Calculated properties

* clean Ti(0001), ordered monolayer of the phosphonic acid C18H39O3P (R-PO(OH)2 → RPO3H* + ½ H2, R = octadecyl), 4.49 molecules per nm², 1 per cell: rev-vdW-DF2 (remark: this kind of calculation missed its lab check; r2SCAN+rVV10's magnetism here may be an artefact; such changes were mostly too negative; without spin, though the layer may be magnetic) work function shift ΔΦ on coating -2.10 eV
* wurtzite AlN with Be on 4.17% of the cation sites and Ge on 4.17% of the cation sites, stress-free, one quasi-random Al44Be2Ge2N48 cell, uniform polarization reversal through the layered hexagonal structure: LDA (remark: the same calculation in r2SCAN+rVV10 missed its lab check; real films switch at far lower fields) forward-switching intrinsic Ec, from the steepest gradient of the energy–polarization path 28.7 MV/cm, Ec,int from the path's maximum slope, backward direction 28.9 MV/cm
* bare GaAs(110), reaction Ti(NMe2)4 → Ti(NMe2)3* + NMe2* (dissociative adsorption), 1.35 nm² cell: rev-vdW-DF2//r2SCAN+rVV10 (remark: r2SCAN+rVV10 missed its lab check on barriers; a higher saddle may lie on the way; the saddle covers only a later part of the step; the saddle covers only part of the step; the saddle may be that of another motion) Ea,rev 0.34 eV
* acetylacetone (enol) adsorbed on α-cristobalite SiO2(101) with 4.9 Si-H per nm², coverage 0.61 per nm², reacted: C5H9O2 (with H from the surface, on Si): RPBE-D3//r2SCAN+rVV10 (remark: not checked against measurements; other products may be lower) reactive chemisorption energy, gas-phase reference (negative = exothermic) -1.17 eV
* reaction Rh(C2H4)2(acac)* → Rh(CH3C(O)CHC(CH2)O)(C2H4)2* + H* on Rh(111) precovered with 10.2 Si per nm², 1.57 nm² cell, acac: acetylacetonate: optB88-vdW//rev-vdW-DF2 (remark: the same calculation in rev-vdW-DF2 missed its lab check on clean surfaces' barriers; the surface itself rearranges) transition-state energy referenced to the vapour-phase reactant -2.65 eV
* insertion CrO2Cl2(g) + SiF2(g) → CrO2(SiClF2)Cl(g): PW6B95-D3(BJ)//ωB97X-D3(BJ) (remark: the same calculation in ωB97M-V missed its lab check on transition metals' reaction enthalpies; a species has a lower, rearranged form) 298 K reaction enthalpy -173.7 kJ/mol
* Al2O3 on GaN(0001), O atom (bonded to 3 Al at 1.85 to 1.89 Å; 2.8 Å from the defect's centre; 3.5 Å into the amorphous Al2O3 from the interface at the N face (000-1) of GaN) at interstitial H (charge +1; 5.3 Å into the amorphous Al2O3 from the interface at the N face (000-1) of GaN) in a stack: HSE06 ΔSCF (remark: atoms' shifts narrowly missed their lab check; one small model of the interface; the glass has partly ordered; includes a wider rearrangement of the stack) change in the same atom's O 1s binding energy on introducing the defect 0.38 eV
* amorphous multicomponent oxide with In, Ga and Zn cations in a mole ratio of 2:1:2, Ga atom (bonded to 5 O; 3.40 Å from the defect) at an O vacancy holding one H (charge -1; as H on metal; the missing O was bonded to 2 In and 2 Zn; nearest metals In at 2.0 Å, Zn at 2.0 Å, In at 2.1 Å, Zn at 2.3 Å and Ga at 3.4 Å): HSE06 on r2SCAN geometries (remark: such values missed their lab check; a learned potential made the glass; it may ionize in a larger cell; metals trap two of the electrons, and in HSE06 such forms are almost never as stable as charge +1) quadrupole interaction constant C_Q of the ⁷¹Ga nucleus -15.3 MHz
* amorphous Ga-Zn oxide (Ga:Zn = 1:1), Ga atom (neighbours O at 1.84, 1.90 and 1.90 Å; H at 1.59 Å; nearest metal Ga at 2.95 Å; 1.59 Å from the defect) at an O vacancy holding one H (charge +1; as H on metal; the missing O was bonded to 1 Ga and 3 Zn; nearest metals Ga at 1.9 Å, Zn at 2.1 Å, Zn at 2.7 Å, Ga at 2.8 Å and Zn at 3.1 Å): HSE06 ΔSCF on r2SCAN geometries (remark: not checked against measurements; a learned potential made the glass; without the cell's charged background, about 0.2 eV higher per unit of positive charge) Ga 2p core-level binding energy shift relative to the Ga average in the defect-free film 0.58 eV
* hydroxylated monoclinic HfO2 (-111) facet with 2.3 terminal OH and 2.3 μ-OH groups per nm², surface O atom (bonded to 3 Hf, and to Ga of the adsorbate; 1.7 Å below the adsorbate-free surface's top heavy atom) beside the adsorbed product of the step O-H* + O-Ga(OH)2* → (O)2Ga(OH)* + H2O (earlier: GaMe3 binds at O-H and loses Me as CH4, then H2O replaces the grafted group's Me with OH, releasing CH4 (twice)), coverage 0.76 per nm²: PBEsol ΔSCF on r2SCAN+rVV10 geometries (remark: its lab check passed, but had no case like this; the product may have lower forms) O 1s binding energy (referenced to the vacuum level of the adsorbate-free surface, calibrated to one measured line) 535.31 eV, XPS chemical shift of O 1s from the substrate component -0.04 eV
* atomic Cl on the TiN(100) surface, 1.4 Cl atoms/nm², most stable site: rev-vdW-DF2 maximum relaxation distance of any host atom 0.23 angstrom, host deformation energy 0.45 eV
* polar orthorhombic (Pca21) ZrO2 with Ba on 6.25% of the cation sites and Ta on 12.5% of the cation sites, stress-free, one quasi-random Zr26Ta4Ba2O64 cell, uniform polarization reversal with the polar and spacer layers swapping roles: LDA (remark: the same calculation in r2SCAN+rVV10 missed its lab check; real films switch at far lower fields) forward-switching intrinsic Ec, from the steepest gradient of the energy–polarization path 11.6 MV/cm, Ec,int from the path's maximum slope, backward direction 8.7 MV/cm
* hydroxylated anatase TiO2(001), OH_t density = 4.7 nm⁻² (t = terminal), reaction O-H* + Ti(OtBu)4 → O-Ti(OtBu)3* + tBuOH (first ligand exchange), 1.28 nm² cell: r2SCAN+rVV10 change in zero-point energy from the separated reactants to the separated products 0.02 eV
* an O vacancy with added NH near the interface of amorphous Al2O3 on β-Ga2O3(-201), 1.1 Å into the amorphous Al2O3 from interface 1: HSE06 (remark: one site in one model; the passivant doesn't stay bonded at the defect; not checked against measurements) BE relative to a free NH radical (positive = bound), charge state +1 initial and final 5.24 eV
* ferroelectric Pca2_1 Hf0.5Zr0.5O2(001) film sandwiched between Ti-terminated TiN(111) electrodes under short-circuit conditions, 8 cation planes thick, ordered alloy, rock-salt TiN strained to fit the film, abrupt single-domain model, polarization counted from cubic fluorite, with Zr in place of all the outermost cations at its top interface, polarized away from the top interface: LDA on r2SCAN+rVV10 geometries (remark: not checked against measurements; the film became distorted at an interface; the reference film became distorted at an interface) change in electron barrier height at the top interface relative to the stoichiometric interface 0.05 eV
* reaction Ti(CH3)2Cp2* → Ti(CH3)2(Cp)* + (Cp)* on Si-terminated C54-TiSi2(111) precovered with 13.2 H per nm², 1.82 nm² cell: harmonic transition-state theory on rev-vdW-DF2 (remark: this method missed its lab check on clean surfaces' barriers; the surface itself rearranges; the layer rearranges into a lower form than its reference; the layer has a lower arrangement that the search missed; counts from the reactant's rearranged layer; the top may be too high, as its layer is in a higher form than the reactant's; the search may have missed a lower arrangement of the layer; may include a further rebuilding of the surface; a lower path may have been missed; may be too fast, as any rise to the separated fragments isn't counted) log10 kf(200 °C) in s⁻¹ -6.8, log10 kf(300 °C) in s⁻¹ -3.4, log10 kf(400 °C) in s⁻¹ -1.0
* surface reaction CHNC(a) → CH(a) + CN(a) on (Sc,Si)-terminated ScSi(010) in the c < a < b axis convention: harmonic transition-state theory on rev-vdW-DF2 (remark: this method missed its lab check on barriers) log10 kf(200 °C) in s⁻¹ 4.2, log10 kf(300 °C) in s⁻¹ 5.8, log10 kf(400 °C) in s⁻¹ 6.9, lg(k_rev/s⁻¹) at 300 °C, site-normalised, unit coverages -4.4
* sinoite (disilicon dinitride oxide), vanadium atom occupying a silicon lattice site, charge -2, spin 3/2, about C1 symmetry, nucleus: Si with 1 O at 1.63 Å and 3 N at 1.63 to 1.75 Å, 3.06 Å from the atom with the most spin: r2SCAN on HSE06 geometries Voronoi atomic spin population ρ 0.017 electrons
* bare α-Al2O3(0001), reaction Zr(NEtMe)4 → Zr(NEtMe)3* + NEtMe* (dissociative adsorption), 1.37 nm² cell: r2SCAN+rVV10 computed thin-slab Eg including surface states prior to reaction 5.36 eV, computed transition-state bandgap of the thin slab with surface states included 2.66 eV, computed final-state thin-slab band gap (products adsorbed, surface states included) 2.09 eV
* monoclinic ZrO2 (space group P21/c), C on O's site next to C on O's site, charge -1, spin 1/2, on the O site with 4 Zr at a mean 2.21 Å and the O site with 3 Zr at a mean 2.09 Å, about C1 symmetry, nucleus: C with 1 C at 1.44 Å and 3 Zr at 2.17 to 2.26 Å, part of the defect and with the most spin: PBEsol on HSE06 geometries (remark: this charge is never the stable one) carbon-13 contact hyperfine coupling 10.4 MHz, axial component b of the carbon-13 hyperfine tensor (A∥ = a + 2b) 23.8 MHz, Voronoi atomic spin population ρ 0.305 electrons
* transition state of the gas-phase abstraction Pt(MeCp)(CH3)3 + O → Pt(cyclo[C(CH2)CHCHCHCH])(CH3)3 + OH, triplet path: ωB97X-D3(BJ) imaginary frequency ν‡ (absolute value) 1032 1/cm, Hirshfeld fragment charge (first reactant) 0.13 e, summed atomic spin populations Σρ_spin of the reactant 1 fragment 0.48
* the aqueous cleavage of the Si-C bond of SiF3-CH=CH2 (a cluster model of a low-k film, as made or after a plasma) by HF2⁻, 3 further explicit waters, etchant at 1 mol/L, associative path: PBE0-D3(BJ)/SMD//B3LYP-D4 (remark: this method missed its lab check; no saddle was found, so a constrained structure stands in for it) activation free energy from the separated reactants to the first transition state (Si–F bond formation) at 25 °C 33.1 kJ/mol
* bare (110) facet of GaP, etch step *Ga + *PH2 + HCl(g) → *Ga-Cl + PH3(g) (HCl turning PH2 into PH3; once the site has reacted with 2 HCl), 1.25 nm² cell: r2SCAN+rVV10 r(Ga–Cl) for the newly formed bond, product 2.13 angstrom
* H/Ge(100)-(2×1) with H-Ge-Ge-H dimers, etch step (*Ge)GeCl3 → *GeCl + GeCl2(g) (GeCl2 leaving; once the site has reacted with 2 HCl), 1.28 nm² cell: HSE06-D3(BJ)//r2SCAN+rVV10 with a ωB97M-V cluster correction (remark: not checked against measurements; may include the relief of strain in an etched pit) reaction energy, products adsorbed (before desorption) 0.50 eV